crystal  symmetry  experiment  functional  remark  ΔEf [eV per atom]
CrIr  P-6m2, #187  -  HSE06  doubtful: it includes the strain energy of another functional's geometry  0.5
IrPt2S6  C2/m  -  r²SCAN+D3(BJ)  -  -0.5
LaMo2Si2C  P4/mmm  -  MACE-MPA-0 (machine-learned potential)  -  -0.5
FeIr2Pt  I-4m2, #119  -  HSE06  doubtful: it includes the strain energy of another functional's geometry  -0.2
LiCd2GaTe4  I-42m  -  PET-MAD-S 1.6 (machine-learned potential)  -  -0.7
AgCuIn2Bi2  F222, #22  -  PET-MAD-S 1.6 (machine-learned potential)  -  0.1
Sc8Te7Se5  P1, #1  -  r2SCAN  -  -1.6
In2Al2As3Sb  Amm2, #38  -  PBEsol  -  -0.2
Lu5SbTeO12  P1, #1  -  r²SCAN+rVV10  doubtful: it includes the strain energy of another functional's geometry  -3.1
BaTiO3  C222_1, #20  BaTiO3 (tetragonal, P4mm): formation enthalpy = -1641 kJ/mol  vdW-DF-C09  doubtful: it includes the strain energy of another functional's geometry  -3.5
Mn9Fe3Co2Ge2  Pm, #6  -  PBEsol  doubtful  0.0
Cu3AgGe2S6  P1  -  r2SCAN  -  -0.4
Pd3NiS8  R-3m, #166  -  r²SCAN+D3(BJ)  -  -0.3
Hf3ZrTi2Ge3  Amm2, #38  -  SG4  doubtful: it includes the strain energy of another functional's geometry  -0.8
ScInAl4N6  Cm, #8  -  PBEsol  -  -1.2
Ga2Se5  I4/m, #87  -  HSE06  -  -0.4
LiLa2O3H  Immm, #71  -  r2SCAN  -  -2.8
Ag4Cu2Ni3  Cm, #8  -  WC  doubtful: it includes the strain energy of another functional's geometry  0.1
In3Ga2P5  C2, #5  -  PET-OMat-S+D3(BJ) (machine-learned potential)  -  -0.3
Nb2WS6  C2/m, #12  -  r²SCAN+D3(BJ)  -  -1.1
Ag2Ga2SeTe3  C2  -  MACE-MPA-0 (machine-learned potential)  -  -0.4
MoWO6  P4mm, #99  -  LDA  -  -2.4
Ti6Fe3CoZn2  I4mm, #107  -  r2SCAN  doubtful  -0.3
Mg2GeO4  Pbam, #55  -  MACE-MPA-0 (machine-learned potential)  -  -2.4